First-principles data

crystal; space group; method; constringence
C11H15N3O3; P21; r²SCAN+rVV10 shifted to the HSE06 gap; 3.3
C₉H₁₀N₄O₂; P-1; r²SCAN+rVV10 shifted to the HSE06 gap; 7.9
C₂₂H₁₃ClN₂; P-1; r²SCAN+rVV10 shifted to the HSE06 gap; 6.0
C₁₆H₁₅ClN₄O₂; P-1; r²SCAN+rVV10 shifted to the HSE06 gap; 3.6